[GGA-PBE] AgSe (F-43m): E_f = 0.08 eV atom⁻¹
[AM05] CsNaF3 (Pm-3m) (remark: doubtful): density of electronic states g(E) within roughly 0.4 eV on either side of the Fermi level = 1.171 states/eV per atom
[LDA] ScVSi2 (Pmc21), (010) surface, 10.1 Å film: work function = 3.42 eV
[r²SCAN] In6AlGaN8 (Cm): cell volume per atom = 14.3 A^3/atom
[GGA-PBEsol] (001) MoSi2-type Au2Al surface, 4.4 Å slab: surface energy γ = 1.34 J m-2
[GGA-PBE] WMo3 (P4/mmm), Nb substituting for W, under +1.5% of biaxial strain in the (001) plane, 25% Nb: density of electronic states g(E) within roughly 0.4 eV on either side of the Fermi level = 0.543 states/eV per atom
[vdW-DF-cx] LiAgSe (P21), (100) surface, 8.2 Å film (remark: doubtful: it includes the strain energy of another functional's geometry): surface energy γ = 0.66 J m-2
[revTPSS] SnSi4CGe4 (Cm), neutral Si-on-Ge antisite (site 2 of 4), 30-atom cell, from the pure elements (remark: doubtful: it includes the strain energy of another functional's geometry): E_f = 0.03 eV
[r²SCAN] (111) simple cubic germanium surface, 9.2 Å slab: theoretical energy gap = 0.00 eV
[PET-OMat-S (machine-learned potential)] (001) Ni3Ga4 surface (C2/m), 13.7 Å slab: surface energy γ = 1.08 J m-2
[GGA-PBE] (11-20) yttrium hypocarbide electride surface, 3.6 Å slab: density of electronic states g(E) within roughly 0.2 eV on either side of the Fermi level = 0.931 states/eV per atom
[r²SCAN] Co3Pt2Ni2 (I4/mmm), Ag substituting for Pt, x_Ag = 25%: density of electronic states g(E) within roughly 0.4 eV on either side of the Fermi level = 0.978 states/eV per atom, spin polarisation near the Fermi level = -68.76 %, net spin magnetic moment per cell = 15.52 μB, highest spin moment of any atom = 2.071 μB
[r²SCAN] (100) YSc2InN4 surface (I-4m2), 4.6 Å slab: surface energy γ = 1.03 J m-2
[MS2] (001) monoclinic hafnium(IV) oxide surface, 5.2 Å slab (remark: doubtful: the cells may differ in a second way, such as a distortion that only some of them made, so their differences needn't come from the stated change): E_vac − E_CBM = 2.79 eV; vs experimental value: HfO2 (phase not stated): electron affinity 2.5 eV
[GGA-PBEsol] GaBP2 (P3m1), Mg substituting for Ga, site fraction 1/9: energy of substitution = 0.60 eV
[r2SCAN+D3(BJ)-ATM] 1T-titanium(IV) telluride (P-3m1), isolated sheet, N = 4 layers: density of electronic states g(E) within roughly 0.2 eV on either side of the Fermi level = 0.381 states/eV per atom
[GGA-PBEsol] (11-20) GeSi5 surface (P3m1), 7.7 Å slab, dangling bonds saturated with H: film thickness t between the outermost non-hydrogen atom centers = 5.841 Å, minimum pair distance r_min (H atoms omitted) = 2.339 Å
[GGA-PBE] MnZnOS (P3m1), (11-20) surface, 3.6 Å film: highest spin moment of any atom = 4.225 μB
[PBE+D3(BJ)] TiSn2Se6 (C2/m), isolated sheet, N = 2 layers: cleavage energy E_cl = 0.42 J m-2
[GGA-PBEsol] (0001) CdIn3 surface (P63/mmc), 10.8 Å slab: surface energy γ = 0.41 J m-2
[GGA-PBE] Cd3SeTe2 (P3m1), (11-20) surface, 4.6 Å film: ionization potential (IP) = 5.53 eV
[r²SCAN] (010) Nb6AsP5 surface (Imm2), 15.1 Å slab: work function = 4.62 eV
[r2SCAN+rVV10] HfTiN (Cmmm): density of electronic states g(E) within roughly 0.2 eV on either side of the Fermi level = 0.416 states/eV per atom
[PET-OMat-S (machine-learned potential)] YAlIn2N4 (Cmmm): cell volume per atom = 12.3 A^3/atom